First-principles data

Task: estimate the DFT (r2SCAN) result for tetragonal HgLiFrTe₂ (I4̄m2, No. 119).
Answer: formation energy -0.91 eV/atom